DFT results

Within DFT (PBEsol), W migration by the interstitial mechanism in wurtzite AlN [P63mc] (path: the lowest for long-range travel within one plane, charge +2) (remark: the supercell may bias an open shell's anisotropy; not checked against measurements) is found to have a strain derivative of the migration barrier for biaxial strain in the (001) plane (tensile positive) of -63 meV/%, a smallest signed change in migration barrier per unit tensile strain over all orientations, uniaxial stress along [100] of -74 meV/% and a highest change in migration barrier per unit tensile strain over all orientations, uniaxial stress along [100] of 65 meV/%.